DFT results

Crystal  System  Theory  Remark  Quadrupole coupling C_Q of ⁷¹Ga [MHz]
amorphous ternary oxide containing indium and gallium in a mole ratio of 1 to 5  Ga atom (bonded to 4 O at 1.83 to 1.88 Å) (the lower in coupling of 2 such), melt-quench model no. 5, without defects  LAK on r2SCAN geometries  such values missed their lab check; a learned potential made the glass  -16.2
amorphous ternary oxide containing gallium and zinc in a mole ratio of 2 to 1  Ga atom (bonded to 4 O at 1.81 to 1.86 Å), melt-quench model no. 3, without defects  LAK on r2SCAN geometries  such values missed their lab check; a learned potential made the glass  -10.1